Computed values

NiAs-type TiTe, under 3 GPa / TASK / computed VBM–CBM gap 0.0 eV
alpha-cristobalite GeO2 (space group P41212) / PBEsol+D3(BJ) (remark: doubtful: it includes the strain energy of another functional's geometry) / E_form -1.6 eV/atom; vs measured: GeO2 (phase not stated): formation enthalpy = -580 kJ/mol, or -2.004 eV/atom (298 K)